With r2SCAN+rVV10, we obtain for the etch step (*N)(*O)2SiF + HCl(g) → (*N)(*O)SiClF + *OH (HCl breaking the Si-O back bond) on amorphous Si₂N₂O terminated with 1.7 NH₂, 3.4 OH and 3.4 NH groups per nm² (reacting Si (pre-reaction bonds Si–F 1.59, Si–O 1.62/1.62, Si–N 1.70 Å), 1.62 Å bond broken, 1.18 nm² slab cell) (remark: one patch of a glass that a learned potential made; one site of one small amorphous model; the surface is metastable, as it has a lower form) a slab valence band maximum (VBM) including surface states, relative to vacuum, before reaction of -6.01 eV, a pre-reaction lowest unoccupied energy level of the slab with respect to vacuum of -1.52 eV, a change in the slab's outward dipole per simulation cell on going from the unreacted surface to the saddle point of -0.39 e Å and a Hirshfeld partial charge on the reacting oxygen in the transition state of -0.17 e.

Calculations on the etch step (*Si)2SiCl2 + H(g) → (*Si)SiHCl2 + *Si• (H• breaking the Si-Si back bond; once the site has reacted with 1 Cl2) on Si₀.₅Ge₀.₅(100)(2×1) with two Cl per dimer (one on each atom) (at a site with one Si that starts bonded to Cl at 2.04, Cl at 2.06, Si at 2.33 and Si at 2.33 Å, whose 2.33 Å bond breaks, 1.22 nm² cell) with r2SCAN+rVV10 (remark: includes the strain of a crowded layer; its k-points omit Γ, so the gap may be too wide; one random arrangement of the alloy) yield a slab valence band maximum (VBM) including surface states, relative to vacuum, before reaction of -6.28 eV, a pre-reaction lowest unoccupied energy level of the slab with respect to vacuum of -4.85 eV, an E_HOMO of the reacted slab (E_vac = 0, any gas product removed) of -5.89 eV and a lowest unoccupied energy level of the slab relative to vacuum after the reaction step and removal of any gaseous product of -4.95 eV.

With r2SCAN+rVV10, we obtain for the etch step *Zn + *OH + HF(g) + H2O(g) → *Zn-F + H2O(g) + H2O(g) (HF turning OH into H2O, with H2O as the proton's relay) on hydroxylated wurtzite ZnO(10-10), with 3.0 terminal OH, 3.0 bridging OH and 3.0 H2O per nm² (1.34 nm² surface cell) an E_HOMO of the reacted slab (E_vac = 0, any gas product removed) of -6.14 eV, a lowest unoccupied energy level of the slab relative to vacuum after the reaction step and removal of any gaseous product of -4.36 eV and a change in outward dipole moment per cell after the reaction step and removal of any gaseous product, relative to the surface before the step of -0.21 e Å.

With r2SCAN+rVV10, we obtain for the etch step F2(g) → 2 F (each on 1 Ga) (F2 breaking its F-F bond) on bare GaN(10-10) (0.99 nm² cell) a slab valence band maximum (VBM) including surface states, relative to vacuum, before reaction of -5.88 eV, a pre-reaction lowest unoccupied energy level of the slab with respect to vacuum of -3.96 eV and an outward supercell dipole with surface-bound products minus that of the starting surface of -0.65 e Å.

With r2SCAN+rVV10, we obtain for the reaction N-H* + Sn(tBu)(NMe2)3 → N-Sn(tBu)(NMe2)2* + HNMe2 (first ligand exchange) on β-Si3N4(0001) with 6.0 NH2 and 6.0 NH per nm² (1.50 nm² cell) a highest occupied orbital energy E_HOMO of the unreacted slab (vacuum level at zero) of -4.24 eV, a lowest unoccupied energy level of the starting slab with respect to vacuum of -0.54 eV and a μz(TS) − μz(initial surface) per cell with z pointing out of the surface of -0.08 e Å.

With r2SCAN+rVV10, we obtain for the reaction O-H* + O-AlMe2* → (O)2AlMe* + CH4 (later ligand exchange; following O-H* + AlMe3 → O-AlMe2* + CH4; the grafted Al is bonded to one O and one OH of the surface) on hydroxylated m-HfO₂(1̄11) with 2.3 terminal and 2.3 bridging OH per nm² (1.31 nm² supercell) a post-reaction HOMO level of the slab relative to E_vac (any gaseous by-product removed) of -6.78 eV, a slab LUMO energy relative to vacuum after the reaction step (any gaseous product removed) of -2.36 eV and a change in outward dipole moment per cell from the pre-reaction to the post-reaction surface (any gaseous product removed) of -0.13 e Å.

With r2SCAN+rVV10, we obtain for the etch step (*Si)(*SiF)SiF2 + F(g) → (*Si)SiF3 + *SiF• (F• breaking the Si-Si chain bond; once the site has reacted with 1 F2) on F-Si(110) surface with each top Si atom singly terminated (1.25 nm² surface cell) (remark: its k-points omit Γ, so the gap may be too wide) a slab valence band maximum (VBM) including surface states, relative to vacuum, before reaction of -7.08 eV, a pre-reaction lowest unoccupied energy level of the slab with respect to vacuum of -5.07 eV, an E_HOMO of the reacted slab (E_vac = 0, any gas product removed) of -6.09 eV and a lowest unoccupied energy level of the slab relative to vacuum after the reaction step and removal of any gaseous product of -5.13 eV.

Calculations on the reaction O-H* + O-Sn(OH)3* → (O)2Sn(OH)2* + H2O (condensation; following O-H* + SnCl4 → O-SnCl3* + HCl and then O-SnCl3* + H2O → O-SnCl2(OH)* + HCl and then O-SnCl2(OH)* + H2O → O-SnCl(OH)2* + HCl and then O-SnCl(OH)2* + H2O → O-Sn(OH)3* + HCl; the grafted Sn is bonded to one O and two OH of the surface) on (0001) surface of α-Al₂O₃, hydroxylated with 15.3 bridging OH per nm² (1.37 nm² supercell) with r2SCAN+rVV10 yield a post-reaction HOMO level of the slab relative to E_vac (any gaseous by-product removed) of -6.07 eV, a slab LUMO energy relative to vacuum after the reaction step (any gaseous product removed) of -1.75 eV and a change in outward dipole moment per cell from the pre-reaction to the post-reaction surface (any gaseous product removed) of -0.10 e Å.

Calculations on the reaction O-SiH(NMe2)2* + NH3 → O-Si(NH2)(NMe2)2* + H2 (co-reactant's ligand exchange; following O-H* + SiH(NMe2)3 → O-SiH(NMe2)2* + HNMe2; the grafted Si is bonded to one O of the surface) on OH-terminated α-cristobalite SiO₂(101) with 4.9 OH nm⁻² as single silanols (1.63 nm² supercell) with r2SCAN+rVV10 yield a post-reaction HOMO level of the slab relative to E_vac (any gaseous by-product removed) of -5.25 eV, a slab LUMO energy relative to vacuum after the reaction step (any gaseous product removed) of -0.83 eV and a change in outward dipole moment per cell from the pre-reaction to the post-reaction surface (any gaseous product removed) of 0.22 e Å.

Calculations on the etch step (*Ge)(*GeH)2Ge(OH) + H2O(g) + H2O(g) → (*GeH)2Ge(OH)2 + *GeH + H2O(g) (H2O breaking the Ge-Ge back bond, with a second H2O as the proton's relay) on H-Ge(110) surface with each top Ge atom singly terminated (1.36 nm² surface cell) with r2SCAN+rVV10 (remark: its k-points omit Γ, so the gap may be too wide) yield a slab valence band maximum (VBM) including surface states, relative to vacuum, before reaction of -5.12 eV, a pre-reaction lowest unoccupied energy level of the slab with respect to vacuum of -3.00 eV, an E_HOMO of the reacted slab (E_vac = 0, any gas product removed) of -5.25 eV and a lowest unoccupied energy level of the slab relative to vacuum after the reaction step and removal of any gaseous product of -3.11 eV.

With r2SCAN+rVV10, we obtain for the reaction C3H8(g) → CH(CH3)2* + H* (dissociative adsorption; CH(CH3)2 goes to the Al atom and H to the N atom) at two top atoms that face each other across a trough (bare Al and bare N) on adsorbate-free AlN(101̄0) (1.23 nm² supercell) (remark: its k-points omit Γ, so the gap may be too wide) a highest occupied orbital energy E_HOMO of the unreacted slab (vacuum level at zero) of -5.84 eV and a lowest unoccupied energy level of the starting slab with respect to vacuum of -2.42 eV.

With r2SCAN+rVV10, we obtain for the reaction Te(C2H5)2(g) → TeC2H5* + C2H5* (dissociative adsorption; TeC2H5 goes to the As atom and C2H5 to the Al atom) at two bonded surface atoms (bare Al and bare As) on adsorbate-free AlAs(110) (1.36 nm² supercell) (remark: its k-points omit Γ, so the gap may be too wide) a highest occupied orbital energy E_HOMO of the unreacted slab (vacuum level at zero) of -5.82 eV and a lowest unoccupied energy level of the starting slab with respect to vacuum of -3.97 eV.

Calculations on the etch step *OH + *OH → *O + H2O(g) (H2O forming from OH and a neighbouring OH; once the site has reacted with 2 HF) on bare (111)-oriented bixbyite In₂O₃ surface (1.78 nm² surface cell) with r2SCAN+rVV10 (remark: the initial surface may have a lower form) yield a slab valence band maximum (VBM) including surface states, relative to vacuum, before reaction of -6.28 eV and a pre-reaction lowest unoccupied energy level of the slab with respect to vacuum of -4.90 eV.

Calculations on the reaction PH2* + H* → PH* + H2(g) (elimination from an adsorbed fragment; the group's H leaves with the other site's H, and its P atom bonds to that site) at two bonded surface atoms (Ga-PH2 and P-H) on GaP(110) slab, otherwise clean (1.25 nm² supercell) with r2SCAN+rVV10 (remark: its k-points omit Γ, so the gap may be too wide; the surface rearranged as it relaxed) yield a highest occupied orbital energy E_HOMO of the unreacted slab (vacuum level at zero) of -5.78 eV and a lowest unoccupied energy level of the starting slab with respect to vacuum of -3.88 eV.

Calculations on the reaction NH3 → NH2* + H* (dissociative adsorption) on h-BN monolayer (1.35 nm² supercell) with r2SCAN+rVV10 yield a highest occupied orbital energy E_HOMO of the unreacted slab (vacuum level at zero) of -6.42 eV, a lowest unoccupied energy level of the starting slab with respect to vacuum of -0.83 eV and a μz(TS) − μz(initial surface) per cell with z pointing out of the surface of 0.22 e Å.